Simulation summary

* trigonal Rh3GaFeCu3O9 (P3m1, trigonal): r2SCAN+U calculated smallest direct band-gap energy Eg,dir 1.15 eV
* orthorhombic AlYCa3Sb4 (Pnma, orthorhombic), spin-paired calculation: r2SCAN meta-GGA formation energy -1.06 eV per atom
* orthorhombic LaV3SiBi (Amm2, orthorhombic): r2SCAN meta-GGA formation energy -0.74 eV per atom
* monoclinic AgMg3Sb3 (P21, monoclinic): r2SCAN+rVV10 formation energy -0.24 eV per atom
* Ir2FeGa (Fm-3m), (211) surface: r2SCAN meta-GGA surface energy γ 2.17 J m⁻²
* monoclinic BiIn2BaSb (P2/m, monoclinic): r2SCAN+rVV10 bulk elastic modulus 36 GPa
* Bi2CoGaO6 (P21/c), no spin: r2SCAN+U+rVV10 mass density 9.57 g/cm³
* triclinic ZnMgGeO3 (P-1, triclinic): r2SCAN meta-GGA mass density 4.37 g/cm³, E_coh per atom 4.48 eV per atom